First-principles data

r2SCAN on HSE06 geometries run on wurtzite zinc(II) oxide, Ag_{Zn}–Mg_{Zn} complex, charge +1, spin 1, about C1 symmetry, nucleus: O with 3 Zn at 2.02 to 2.03 Å and 1 Ag at 2.13 Å, 2.13 Å from the atom with the most spin, mean of 2 alike (remark: in a test radical the isotropic part was over 25% off the all-electron value) finished: isotropic ¹⁷O HFCC = -29.7 MHz, ¹⁷O dipolar hyperfine coupling T (A∥ = a_iso + 2T) = -22.8 MHz
r2SCAN with HSE06 band edges run on B20 ruthenium monosilicide, Ar_{i} center (remark: an unsure finite-size correction; a lower state may be missing; spin-orbit coupling matters here, and is left out; the carriers may be the host's own; a level near a band edge may be too shallow; a charge may not be stable; this method missed its lab check) finished: charge-state transition level (+/2+) referenced to the VBM = 0.42 eV, charge-state transition level (+/2+) under the CBM = 0.32 eV
optB86b-vdW on r2SCAN geometries run on niobium(IV) carbide (NbC) (#225), vacancy-mediated migration of Sb, on Nb's site, paired with a vacancy of Nb, rich limits set by the pure elements or spontaneous vacancies, ignoring other compounds (remark: the same calculation in r2SCAN missed its lab check; diffusion in real samples may be far faster) finished: Nb-rich activation energy for diffusion via equilibrium vacancies = 8.32 eV, C-rich activation energy for diffusion via equilibrium vacancies = 8.20 eV
r2SCAN+rVV10 run on amorphous GaF3, ligand transfer F* + SiHCl(CH3)2 → Cl* + SiHF(CH3)2, which hands Cl to a top Ga atom (originally bonded to 5 F), 1.39 nm² cell (remark: this method missed its lab check on barriers; one site of one small amorphous model) finished: intrinsic activation energy (relative to the adsorbed reactant) = 0.27 eV, transition-state energy relative to the separated reactants = -0.38 eV, reverse barrier from the adsorbed products = 0.93 eV
HSE06+D3(BJ) run on O dangling bond (backed by three Hf) with added H near the interface of amorphous HfO2 on monolayer MoS2, 1.5 Å into the amorphous HfO2 from interface 2 (remark: one site in one model; the defect moves or rebonds away from this site; a lower structure may be missing; not checked against measurements) finished: binding energy (positive if bound) relative to interstitial H 5.4 Å into the amorphous HfO2 (Fermi level at the VBM of monolayer MoS2) = -0.77 eV
r2SCAN+rVV10 on r2SCAN geometries run on α-cristobalite SiO2(101) with 2.4 trimethylsilyl ether groups/nm² and 2.4 OH/nm², one impact of a neutral 50 eV Ar atom, incident along the normal, on a line that passes 1.79 Å from H 0.4 Å above the top and 1.19 Å from H 0.1 Å below the top, slab at 0 K, at the moment of the greatest force on the projectile (remark: not checked against measurements; one trajectory, not a mean) finished: potential energy with respect to the substrate at rest and the projectile at infinite separation = 24.38 eV
r2SCAN-D4//ωB97X-D3(BJ) run on gas-phase oxidative addition CoCp(CO) + HBr → CoHCpBr(CO) (remark: the same calculation in ωB97M-V missed its lab check on activation energies) finished: H(TS) − H(separated reactants) at 298 K on the triplet (S = 1) surface = -16.4 kJ mol⁻¹
LAK with a full core hole on r2SCAN geometries run on a-InGaZnO (In:Ga:Zn = 2:2:1), O atom (neighbours Ga at 1.83 Å (which has 4 O), Ga at 1.84 Å (4 O), In at 2.27 Å (6 O)), defect-free, quenched sample 8, 1 eV broadening, energy scale calibrated to ZnO's measured peak (remark: such values missed their lab check; a learned potential made the glass) finished: oxygen K-edge photoabsorption onset (defined by σ reaching 0.25 Mb) = 532.01 eV, O K-edge XAS intensity-weighted average energy (IWAE, 528–548 eV) = 538.78 eV, oxygen K-edge absorption peak energy (1st of 4 peaks) = 534.1 eV, hν at the 2nd of 4 O K-edge absorption maxima = 536.1 eV, O K-edge XAS peak energy E_peak (3rd of 4) = 538.5 eV, O K-edge XAS peak position (4th of 4 peaks) = 544.1 eV
r2SCAN run on a-InGaZnO (In:Ga:Zn = 5:1:6), O atom (bonded to 2 In, 1 Ga and 1 Zn; 3.37 Å from the defect) at an O vacancy with one H 2.6 Å away (charge -1; as H on metal; the missing O was bonded to 2 In and 2 Zn; the metals nearest to the vacant site are In at 1.6 Å, In at 1.9 Å, Zn at 2.6 Å, Zn at 2.7 Å and Zn at 2.9 Å) (remark: such values missed their lab check; a learned potential made the glass; it may ionize in a larger cell; metals trap two of the electrons, and in HSE06 such forms are almost never as stable as charge +1) finished: C_Q(¹⁷O) = 3.53 MHz, EFG tensor asymmetry = 0.34
r2SCAN on HSE06 geometries run on rutile stannic oxide (#136), Al_{Sn}–Al_{Sn} complex, charge -1, spin 1/2, about Cs symmetry, nucleus: Sn with 6 O at 2.05 to 2.11 Å, 3.55 Å from the atom with the most spin finished: N↑ − N↓ in the atom's Voronoi cell = -0.001 electrons
RPBE//rev-vdW-DF2 run on the reaction 5 Ti(CH3)Cl3(g) + 18 SiH4(g) → Ti5Si3(s) + 15 SiH3Cl(g) + 11 H2(g) + 5 CH4(g) (remark: this method missed its lab check, putting depositions too far uphill) finished: ZPE-uncorrected reaction energy (electronic energies only) = -2.17 eV, ΔG_rxn (200 °C, each gas at 1 bar) = -5.77 eV, ΔG_rxn (300 °C, each gas at 1 bar) = -6.56 eV, ΔG_rxn (400 °C, each gas at 1 bar) = -7.38 eV
optB86b-vdW on r2SCAN geometries run on tantalum monocarbide (TaC) (#225), interstitial Re diffusion (remark: not checked against measurements) finished: migration barrier in all three dimensions = 0.95 eV, dissolution energy of Re at the rate-limiting saddle point (reference: bulk rhenium) = 11.46 eV
LAK on r2SCAN geometries run on amorphous Ga-Zn oxide (Ga:Zn = 2:1), O atom (of a hydroxyl; neighbours Ga at 1.85 Å (which has 4 O), Ga at 2.09 Å (5 O); H at 0.987 Å; 0.99 Å from the defect) at interstitial H (charge +1; as a hydroxyl; nearest metals Ga at 2.3 Å, Ga at 2.4 Å, Ga at 2.6 Å, Zn at 2.6 Å and Zn at 3.0 Å) (remark: such values missed their lab check; a learned potential made the glass) finished: C_Q(¹⁷O) = 6.04 MHz, EFG tensor asymmetry = 0.42
HSE06 ΔSCF on r2SCAN+rVV10 geometries run on HfO2(001) (monoclinic, aminated, 3.8 bridging NH2 + 3.8 bridging OH per nm²), N atom (in C8H25N4Sn; bonded to 2 C and Sn; one of 2 alike) of reacted Sn(NMe2)4 (turned into C8H25N4Sn (with H from the slab, on Hf and N)), coverage 0.95 per nm² (remark: its lab check passed, but had no case like this; the surface is metastable, as it has a lower form; other products may be lower) finished: binding energy Eb of the nitrogen 1s level with respect to the vacuum level of the surface without adsorbates (calibrated to one measured line) = 402.11 eV
r2SCAN+rVV10//rev-vdW-DF2 run on surface reaction Si3H8_ad → SiH3SiHSiH3_ad + H_ad on Si-terminated NbSi2(10-12) in the presence of 6.5 coadsorbed Br per nm², 1.53 nm² cell (remark: the same calculation in rev-vdW-DF2 missed its lab check on clean surfaces' barriers; the surface itself rearranges; an adsorbed state may be short-lived; the layer rearranges into a higher form than its reference, and a lower one may exist; the barrier may be far too high, as the top wasn't joined to the reactant; getting through the layer probably has a higher barrier; no saddle, as the path falls straight to the products) finished: top of the proposed energy profile, referenced to the adsorbed reactant = 1.14 eV
harmonic transition-state theory on optB88-vdW//rev-vdW-DF2 run on elementary step RuO3(OH)* + * → RuO4* + H* on Ru(10-11) (remark: the same calculation in rev-vdW-DF2 missed its lab check on barriers; the barrier may be far too high, as the path may not begin at the reactant's lowest pose) finished: log₁₀(k_−1/s⁻¹), reverse step, per site with θ = 1 for each reacting adsorbate, T = 300 °C = 0.1